Computed values

| Compound | Case | Theory | Remark | Quadrupole coupling C_Q of ¹⁷O [MHz] | Field-gradient asymmetry η |
|---|---|---|---|---|---|
| amorphous InGaZnO4 of low density (5.53 g/cm³) | O atom (bonded to 2 Ga and 1 Zn at 1.81 to 2.01 Å), defect-free, quenched sample 6 | r2SCAN meta-GGA | such values missed their lab check; a learned potential made the glass | 4.81 | 0.43 |